DFT results

triclinic Li3FeH7 in P1 by r2SCAN -> energy of formation -0.26 eV/atom
hexagonal Th3PaSb5 in P63/mcm by r²SCAN+rVV10 -> energy of formation -0.93 eV/atom